Computed values

When the reaction HCl(g) → HCl(surface, split or whole) on rearranged, otherwise clean β-Ga2O3(010) slab with HCl adsorbed at an areal density of 10.2 nm⁻² (1.37 nm² surface cell) is calculated with r²SCAN+rVV10 (remark: not checked against measurements; a rebuilt layer, which a real surface needn't reach), the mean reaction energy (from zero up to this coverage) is -1.58 eV and the mean reaction energy (from 7.3 per nm² up to this coverage) is -0.63 eV.

We ran RPBE at r²SCAN's lattice on the nitrogen–germanium complex (N_i–Ge_Si) in diamond cubic Si (charge 0, Cs symmetry, local vibrational mode: the highest of 3 found about its light atoms) (remark: further local modes may be missing) and found that its harmonic wavenumber (64-site cell, one k-point) is 876 cm-1.

When monolayer BN on a polar monolayer of α-In2Se3-type In2Te3 (√3×√3 on 1×1 cells, rotated by 30°, the polar layer strained to fit, the polar layer's dipole away from BN, which lies on its sixfold side) is calculated with HSE06 on r²SCAN+rVV10 geometries (remark: not checked against measurements), the theoretical band gap is 1.30 eV.

When SiCl(CH3)3 + HI → SiI(CH3)3 + HCl (gas-phase protonolysis) is calculated with CCSD(T)//ωB97X-D3(BJ) (remark: the same calculation in ωB97M-V missed its lab check on activation energies; its basis overbinds saddles with such heavy atoms, so the barrier is probably too low), the activation enthalpy at 298 K (from separated reactants, singlet path) is 158.3 kJ/mol.

We ran rev-vdW-DF2 on Al(acac)(CH3)2 adsorbed on Al-terminated RuAl(100) (acac: acetylacetonate) (remark: this method missed its lab check) and found that its adsorption energy (negative if bound) is -2.65 eV and its formation energy (against Al(s), CH4(g), H2O(g) and H2(g)) is 2.03 eV.

When NiSi [Pnma, no. 62] (off-stoichiometric, +0.2 at.% Ni) is calculated with r²SCAN + dilute-defect thermodynamics (remark: this method missed its lab check on diffusion in compounds), the effective activation energy at 300 °C of diffusion by the Si vacancy, formation plus migration (along a) is 2.04 eV, the effective activation energy at 300 °C of diffusion by the divacancy, formation plus migration (along a) is 3.34 eV, the effective activation energy at 300 °C of diffusion by the Ni interstitial, formation plus migration (along a) is 2.51 eV and the effective activation energy at 300 °C of diffusion by the Si interstitial, formation plus migration (along a) is 5.47 eV.

We ran RPBE on Al impurity at the Σ9 (221)[1-10] symmetric tilt grain boundary in face-centered cubic Cu (0.77 nm² per solute atom) (remark: the same calculation in r2SCAN missed its lab check) and found that its segregation energy from a substitutional site in bulk Cu (negative if bound) (most stable site) is -0.01 eV.

When the reaction Y* + 3 F* + SiH4(g) → Y vacancy + YHF2(g) + SiH3F(g) at a top Y atom (originally bonded to 8 F) on (010) facet of YF3 (1.66 nm² surface cell) is calculated with ωB97M-V//r²SCAN+rVV10 (remark: r2SCAN+rVV10 missed its lab check on which materials etch), the overall reaction energy per atom removed is 7.84 eV.